- amorphous InGaZnO4 (cooled at 270 K/ps), In atom (bonded to 6 O at 2.11 to 2.39 Å), defect-free, quenched sample 3: LAK on r2SCAN geometries (remark: such values missed their lab check, which had only other elements; a learned potential made the glass) C_Q (e²qQ/h) of ¹¹⁵In -225 MHz
- Al(CH3O)Cl surface species on an Al3Ta(110) slab with aluminum termination: rev-vdW-DF2 nearest surface Ta distance from adsorbate Al 2.64 Å, nearest-neighbour distance from adsorbate Al to surface Al 2.79 Å, nearest surface Al distance from adsorbate O 1.92 Å, intra-adsorbate C–H bond length 1.10 Å, intra-adsorbate Al–O bond length 1.84 Å, intra-adsorbate C–O bond length 1.44 Å
- 5-layer stack of BN in Ab Bc Cb Ba Ac stacking, registry given bottom first, anions in caps: LDA (remark: not checked against measurements) calculated VBM–CBM gap 3.88 eV
- the reaction CHNH2* → NH2* + CH* on Ru(10-15): harmonic transition-state theory on r2SCAN+rVV10//rev-vdW-DF2 (remark: the same calculation in rev-vdW-DF2 missed its lab check on barriers) log10(k_f/s⁻¹) at 200 °C 3.8, log10(k_f/s⁻¹) at 300 °C 5.5, log10(k_f/s⁻¹) at 400 °C 6.8, 300 °C reverse rate constant per site at unit coverages, log10(k/s⁻¹) -7.1
- amorphous Al2O3 with 7.2 OH per nm², MoO2Cl2 adsorbed on a full inhibitor layer of bis(dimethylamino)dimethylsilane (bound by SiMe2(NMe2)2 + H* → SiC4H12N* + C2H7N; 1.8 per nm²), 1.11 nm² cell: r2SCAN+rVV10 (remark: one patch of a glass that a learned potential made; the slab has a lower form) nearest-neighbor distance from the molecule's O to surface H 1.90 Å, nearest-neighbor distance from the molecule's Mo to surface O 2.03 Å, vertical position of the precursor's Mo atom relative to the topmost non-hydrogen atom of the unperturbed layer, positive above -1.8 Å, Q_Bader(adsorbate) -0.27 e
- diamond cubic silicon (Fd-3m, #227), C_Si-V_Si pair, μ_tot(q = 0) = 0 μB, μ_tot(q = -1) = 1 μB: HISS + one-dimensional multiphonon theory with HSE06 coupling (remark: the spin is unsure; may be a broken-symmetry spin state; from an extrapolated curve; other routes probably dominate; such values missed their lab check badly, and real capture can be far faster) σ_p(T = 300 K) for direct multiphonon capture of a hole at a defect of charge -1 1e-20 cm²
- isolated Sb atom on suspended single-layer h-BN containing a hexavacancy whose 6 edge atoms are each passivated by one H, adsorption site, 72-atom periodic sheet: HSE06+rVV10 on r2SCAN+rVV10 geometries E_HOMO vs. vacuum level on the side with the atom -6.10 eV, LUMO energy relative to the vacuum level on the atom's side -3.10 eV
- a free-standing (110) film of 12 cation layers cut from anatase (I41/amd) TiO2, bare: r2SCAN+rVV10 (remark: not checked against measurements; the k-mesh can miss a band edge) electron affinity from the bulk CBM, averaged over both surfaces 4.75 eV
- a 4-atom Cu cluster on W(110), unreacted with the surface: PBEsol (remark: the same calculation in r2SCAN+rVV10 missed its lab check) energy of the heaped or upright form less the flat-lying form 1.32 eV
- amorphous indium gallium zinc oxide with an atomic ratio of In:Ga:Zn = 2:1:3, Zn atom (bonded to 4 O; 2.46 Å from the defect) at interstitial H (charge +1; as a hydroxyl; nearest metals Zn at 2.5 Å, Zn at 2.5 Å, In at 2.7 Å, Zn at 2.7 Å and In at 3.0 Å): HSE06 on r2SCAN geometries (remark: such values missed their lab check; a learned potential made the glass) C_Q(⁶⁷Zn) 15.4 MHz
- hydroxylated m-HfO2(-111) surface (OH coverage: 2.3 nm⁻² terminal, 2.3 nm⁻² bridging), band of the skeletal bend at Hf bonded to F and six O (mixed with the Hf-O stretch of OH bonded to two Hf; skeletal bend at OH bonded to two Hf; the 4th highest in wavenumber of 4 such; one mode per cell) at the reacting site after the step O-H* + WF6 → O-WF5* + HF, cell area 1.3 nm²: r2SCAN+rVV10 (remark: such values missed their lab check in r2SCAN+rVV10; the product may have lower forms; less sure, as it couples to atoms that were held) wave number (harmonic) 440 cm^-1, harmonic vibrational frequency upon H-to-D isotopic substitution 433 cm^-1
- adsorbate-free Ir(111), surface Ir atom (bonded to 9 Ir, and to O of the adsorbate; 0.1 Å above the adsorbate-free surface's top heavy atom; one of 3 alike) beside reacted N2O (split into N2 (on Ir) and O (on Ir)), surface coverage 0.98 nm⁻²: PBEsol ΔSCF on r2SCAN+rVV10 geometries (remark: other products may be lower) Ir 4f7/2 XPS peak position on a Fermi-referenced binding-energy scale calibrated with one measured line 60.58 eV, XPS chemical shift of Ir 4f7/2 from the substrate component -0.23 eV
- a free-standing (010) film of 8 cation layers cut from antipolar orthorhombic (Pbca) Hf0.5Zr0.5O2, indexed on a 10.0 × 5.2 × 5.1 Å cell, Hf and Zr in alternate planes, bare: r2SCAN+rVV10 (remark: this method missed its lab check) interlayer relaxation between cation layers 1 and 2 relative to the bulk (numbered from the surface with the higher vacuum level) -3.9 %, interlayer relaxation between cation layers 2 and 3 relative to the bulk (numbered from the surface with the higher vacuum level) 0.5 %, interlayer relaxation between cation layers 3 and 4 relative to the bulk (numbered from the surface with the higher vacuum level) 0.1 %, interlayer relaxation between cation layers 4 and 5 relative to the bulk (numbered from the surface with the higher vacuum level) 0.1 %, interlayer relaxation between cation layers 5 and 6 relative to the bulk (numbered from the surface with the higher vacuum level) -0.2 %, interlayer relaxation between cation layers 6 and 7 relative to the bulk (numbered from the surface with the higher vacuum level) 0.8 %
- MoP (molybdenum phosphide) (P-6m2, #187), freestanding 0.84 nm thick membrane with (10-10) surface orientation, made, asymmetric slab of 6 atomic layers, ordered Cl adlayer (9.7 atoms/nm²) on the P-terminated top surface: RPBE on rescaled r2SCAN geometries DOS at E_F per conductor atom 0.721 states/(eV atom)
- one additional F atom incorporated in an amorphous WSi2 matrix, 1.73, 2.36 and 2.45 Å from nearby silicon atoms, at one cell's lowest-energy site: r2SCAN (remark: a learned potential made the glass) Bader charge Q_B of fluorine -0.93 e, partial atomic volume Ω_F (rough estimate) 3.0 Å^3, largest displacement of any host atom (here Si) 0.82 Å
- Cu (Fm-3m), cleavage through a sheet of interstitial H in the (111) plane, 6.03 H per nm² or 1 per 3 primitive cells of the plane, neutral cell, cut between atomic planes 2.06 Å apart: r2SCAN+rVV10 on r2SCAN geometries (remark: not checked against measurements) Griffith work of fracture after relaxation (both fracture surfaces together) 3.00 J/m^2
- Mo atom dissolved interstitially in amorphous Ru46W28N26, inserted into the largest voids, then relaxed, average over sites: r2SCAN (remark: a learned potential made the glass) q_Bader(Mo) at the lowest-barrier saddle point 1.22 e, Bader atomic volume of Mo at the saddle point of the lowest-barrier jump 12.6 Å^3, local moment on the Mo atom at the top of the lowest migration barrier 0.0 μ_B, nearest-neighbor distance of Mo at the saddle point of the lowest-barrier hop 2.02 Å
- the gas-phase reaction B(nPr)3 → B(nPr)2 + nPr: a collision-limit estimate on ωB97M-V//PBE0-D3(BJ) (remark: not checked against measurements) upper bound on log10(k∞/s⁻¹) at 200 °C -25.9, upper bound on log10(k∞/s⁻¹) at 300 °C -17.8, upper bound on log10(k∞/s⁻¹) at 400 °C -12.1
- solid Ti(C5H5)2(CH3Se)2 (CH3Se has SMILES C[Se-]), crystalline molecular solid of P41212 symmetry, 4 formula units per primitive unit cell: r2SCAN-D4//rev-vdW-DF2 (remark: the same calculation in rev-vdW-DF2 missed its lab check on differences between like compounds) electronic energy change on sublimation (no vibrational terms) 110.9 kJ/mol, Δ_subH at 298 K 106.5 kJ/mol, ΔE_disp (D4 part of the static sublimation energy) 63.5 kJ/mol
- the aqueous cleavage of the Ge-Ge bond of GeF3-GeH3 (a cluster model of germanium) by HF, 3 further explicit waters, etchant at 1 mol/L, associative path: LC-ωPBE-D3(BJ)/SMD//B3LYP-D4 (remark: this method missed its lab check; in ωB97M-V/SMD it lies below a neighboring minimum, so is no barrier from that side) G(TS1) − G(separated reactants) for Ge–F bond formation with H transfer at 25 °C 28.5 kJ/mol
- β-silicon nitride (P63/m, #176), C_i center, charge 0, spin 1, about Cs symmetry, nucleus: Si with 4 N at 1.72 to 1.74 Å, 3.3 Å from the atom with the most spin, mean of 2 alike: HSE06 (remark: the isotropic part lacks core polarization) ²⁹Si principal hyperfine coupling constant (smallest in magnitude) -2.56 MHz, intermediate-magnitude principal value of the ²⁹Si hyperfine tensor -2.67 MHz, largest-magnitude principal value of the ²⁹Si hyperfine tensor -4.02 MHz
- H interstitial in 5:1:6 (In:Ga:Zn) amorphous In-Ga-Zn oxide, independent structural model 1 with 162 atoms: r2SCAN + transition-state theory (remark: a learned potential made the glass; not checked against measurements) ratio of proton to deuteron diffusion coefficients at 100 °C 2.7, ratio of proton to deuteron diffusion coefficients at 200 °C 2.1, ratio of proton to deuteron diffusion coefficients at 300 °C 1.8, ratio of proton to deuteron diffusion coefficients at 400 °C 1.7
- the reaction Ru(acac)2(CO)* → Ru(acac)2* + CO* on Ru/Si-terminated CsCl-type RuSi(110), acac: acetylacetonate: r2SCAN+rVV10//rev-vdW-DF2 (remark: the same calculation in rev-vdW-DF2 missed its lab check) intrinsic activation energy of the surface step, from the adsorbed reactant 1.22 eV
- P–O bond cleavage in PO(OH)2-OSi(OH)3 (a cluster model of phosphosilicate glass) by OH⁻ in aqueous solution, with 3 extra water molecules treated explicitly, 1 mol L⁻¹ etchant, direct pathway involving no adduct: B3LYP-D4/C-PCM (remark: this method missed its lab check) ΔG(lower → upper point) at T = 25 °C using the barrier-determining pair from ωB97M-V 122.2 kJ/mol
- Ru atom dissolved interstitially in amorphous MgSiO3, ε_F = E_g/2, referenced to the VBM: r2SCAN (remark: not checked against measurements; a learned potential made the glass) energetically favoured charge state 1 e
- H-terminated Si0.75Ge0.25(001)-(2×1), reaction H* + H* → H2(g) (recombinative desorption) at the two atoms of one dimer (Si-H and Si-H), 2.41 nm² surface cell: rev-vdW-DF2//r2SCAN+rVV10 (remark: not checked against measurements; one random arrangement of the alloy) overall reaction energy, products separated 1.91 eV, energy change of reaction up to the adsorbed products 1.86 eV, energy cost of desorbing the gaseous product from the surface 0.05 eV
- amorphous indium gallium zinc oxide with an atomic ratio of In:Ga:Zn = 3:2:1, O atom (bonded to 3 In; 3.15 Å from the defect) at an O vacancy holding one H (charge +1; as H on metal; the missing O was bonded to 2 In, 1 Ga and 1 Zn; nearest metals Ga at 1.9 Å, Zn at 2.5 Å, In at 2.7 Å, In at 3.1 Å and In at 3.6 Å): r2SCAN (remark: not checked against measurements; a learned potential made the glass; without the cell's charged background, about 0.2 eV higher per unit of positive charge; with the core hole its sign may differ) O 1s binding energy shift in the initial-state approximation, relative to the O mean in the pristine film -0.19 eV, O 1s binding energy shift in the initial-state approximation, relative to the same atom without the defect 0.10 eV
- antiperovskite PbSc3B, cell and coordinates from the r²SCAN meta-GGA: LAK ⟨v_F⟩ 2.64 ×10⁵ m/s
- the gas-phase dissociative ionization e⁻ + ReOF4 → ReF4⁺ + O + 2 e⁻: B2GP-PLYP-D3(BJ)//ωB97X-D3(BJ) (remark: not checked against measurements) 0 K thermochemical threshold energy 16.25 eV
- 2H-MoSe2:Re (P63/mmc, [Re] = 5.0×10²⁰ cm⁻³, 3.12% of Mo sites), bulk layered compound, periodic impurities in the neutral charge state, lattice vectors from r2SCAN+rVV10 before doping, SOC off: LAK on r2SCAN+rVV10 geometries (remark: not checked against measurements; the conduction band edge is ill-defined) shift ΔE of the lowest CBM-derived majority-spin level upon doping -0.108 eV, majority-spin spectral weight of the lowest CBM sublevel 21 %, doping-induced shift of the second-lowest sublevel of the split conduction band edge (majority spin) -0.044 eV, spectral weight of the second-lowest level into which the conduction band edge splits (majority spin) 64 %, shift on doping of the third-lowest level into which the conduction band edge splits (majority spin) 0.025 eV, spectral weight of the third-lowest level into which the conduction band edge splits (majority spin) 12 %
- freestanding WSe2 monolayer with adsorbed N2H4, molecularly adsorbed at 0.66 per nm²: r2SCAN+rVV10 surface deformation energy 0.00 eV, adsorbate distortion energy -0.01 eV, ΔE_int of the deformed adsorbate and slab -0.26 eV, nonlocal dispersion contribution to the adsorption energy -0.15 eV, zero-point energy change upon adsorption (ΔZPE) 0.01 eV, highest harmonic vibrational frequency of the adsorbate 3544 cm^-1
- amorphous hydrogenated silicon carbide (a-SiC:H) containing 42 at.% hydrogen (Si40C44H60 model), reaction Si-H + HCl → Si-Cl + H2 of one molecule with one Si-H bond, single representative bond, r = 1.48 Å, attacked Si: r(Si-H) = 1.48 Å, r(Si-C) = 1.92/1.93/2.03 Å, leaving H: bound to 1 Si: rev-vdW-DF2 on r2SCAN+rVV10 geometries (remark: the same calculation in r2SCAN+rVV10 missed its lab check on reaction energies; the glass is a bond-switching model) net reaction energy (zero at infinitely separated molecule and glass, byproduct evolved as free gas, exothermic negative) -0.12 eV